Q: What does SevenNet-l3i5 (machine-learned potential) give for Bi2Se [P-3m1] (-1.2% biaxial strain in the (10-10) plane)?
A: The energy difference ΔE with respect to the unstrained lattice is 1.367 meV/atom and the mean in-plane stress (negative in compression) is -0.567 GPa.

Q: What does bond-order (force field) give for 2H-GaAs (at 0.5 GPa)?
A: The lowest zone-centre optic mode frequency (negative when imaginary) is 93.41 cm⁻¹.